Calculated properties

| Formula | Case | Method | Remark | Log10 of the forward rate constant in s⁻¹ (200 °C, per site at unit coverages) | Log10 of the forward rate constant in s⁻¹ (300 °C, per site at unit coverages) | Log10 of the forward rate constant in s⁻¹ (400 °C, per site at unit coverages) |
|---|---|---|---|---|---|---|
| reaction MoH2Cp2* + O* → MoH2(Cp)* + cyclo[CH(O)CHCHCHCH]* on Mo(321) precovered with 10.8 O per nm² | simulation cell of 1.67 nm² in the surface plane | harmonic transition-state theory on RPBE//rev-vdW-DF2 | an adsorbate's ring lies on the surface, and has nearly left its metal; an adsorbed state may be short-lived; it may split as it lands; the barrier may be far too high, as the path may not begin at the reactant's lowest pose; the layer rearranges into a higher form than its reference, and a lower one may exist; the barrier may be too low, as DFT didn't follow the whole path; DFT didn't follow the whole path; may be too fast, as any rise to the separated fragments isn't counted | -14.9 | -10.1 | -6.8 |